HgZnS2 (Cm) (+3% [010] uniaxial strain) was studied in PBEsol, where its directional harmonic mean hole mass ⟨1/mh*⟩⁻¹ equals 0.213 m0, its energy relative to the unstrained structure equals 3.627 meV/atom and its stress along the uniaxial loading direction (positive for tension) equals 1.767 GPa. SnGeO4 (I-4) (on the lattice of SnSiO4) was studied in revPBE (remark: doubtful), where its directional harmonic mean hole mass ⟨1/mh*⟩⁻¹ equals 5.385 m0. Within r2SCAN+D3(BJ), γ-Si3N4 (Fd-3m) (+1.5% biaxial strain in the (001) plane) (remark: doubtful) is found to have a directional harmonic mean hole mass ⟨1/mh*⟩⁻¹ of 0.763 m0. Within WC, Ba3HfTi2O9 (Pmm2) ((001) in-plane biaxial strain of -0.8%) (remark: doubtful) is found to have a directional harmonic mean hole mass ⟨1/mh*⟩⁻¹ of 1.242 m0. octalithium plumbate (R-3) (+0.8% [0001] uniaxial strain) was studied in r²SCAN (remark: doubtful), where its directional harmonic mean hole mass ⟨1/mh*⟩⁻¹ equals 1.576 m0. Pb2ZrSnO6 (P4/mmm) was studied in mBJ, where its directional harmonic mean hole mass ⟨1/mh*⟩⁻¹ equals 0.634 m0. Li4NH (I41/a) was studied in r²SCAN, where its directional harmonic mean hole mass ⟨1/mh*⟩⁻¹ equals 2.566 m0. Within vdW-DF2, Lu2GaScO6 (P-6m2) (+4.5% strain along the [1-100] axis, no transverse cell relaxation) is found to have a directional harmonic mean hole mass ⟨1/mh*⟩⁻¹ of 1.357 m0. Al4SbAs3 (P-43m) (-1.5% [001] uniaxial strain) was studied in PBE, where its directional harmonic mean hole mass ⟨1/mh*⟩⁻¹ equals 0.191 m0, its energy relative to the unstrained structure equals 1.163 meV/atom and its stress along the uniaxial loading direction (positive for tension) equals -0.963 GPa. In3GaO6 (R3) ((0001) in-plane biaxial strain of -2.4%, no out-of-plane cell relaxation) was studied in PBEsol (remark: doubtful), where its directional harmonic mean hole mass ⟨1/mh*⟩⁻¹ equals 1.828 m0. Within PBEsol+D3, dipotassium disulfide (P-62m) is found to have a directional harmonic mean hole mass ⟨1/mh*⟩⁻¹ of 1.880 m0. Within PBE, Sn2SiGeO8 (Immm) ((001) in-plane biaxial strain of +1%) is found to have a directional harmonic mean hole mass ⟨1/mh*⟩⁻¹ of 1.427 m0, an energy relative to the unstrained structure of 3.653 meV/atom and an avg. in-plane stress (+ = tension) of 5.800 GPa. Within r²SCAN, lithium tetrathiophosphate (I-42m) (at 2.5 GPa) is found to have a directional harmonic mean hole mass ⟨1/mh*⟩⁻¹ of 1.256 m0. BaSr2P2O8 (R-3m) was studied in RPBE, where its directional harmonic mean hole mass ⟨1/mh*⟩⁻¹ equals 2.165 m0. Within PBE, ZrGeSi2O8 (P2/m) ((100) in-plane biaxial strain of -2%) is found to have a directional harmonic mean hole mass ⟨1/mh*⟩⁻¹ of 1.732 m0, an energy relative to the unstrained structure of 9.699 meV/atom and an avg. in-plane stress (+ = tension) of -7.991 GPa. Within LDA+SOC, BiScO3 (R3c) (-0.5% biaxial strain in the (0001) plane) (remark: doubtful) is found to have a directional harmonic mean hole mass ⟨1/mh*⟩⁻¹ of 1.677 m0.